Calculated properties

SrPdNiSb2 [P4/nmm] | r2SCAN meta-GGA | cell length a 4.553 Å | unit-cell parameter c 10.73 Å | crystal density 7.411 g/cm³ | average nearest-neighbor distance 2.790 Å | separation of the closest pair of atoms 2.575 Å
chalcopyrite copper indium sulfide | HSE06 hybrid DFT | cell length a 5.546 Å | unit-cell parameter c 11.19 Å | crystal density 4.682 g/cm³ | average nearest-neighbor distance 2.377 Å | mean interatomic distance between sulfur and its 4 nearest neighbouring atoms 2.410 Å [lab value: a = 5.52, c = 11.06 Å (chalcopyrite), density = 4.71 g/cm³ (chalcopyrite)]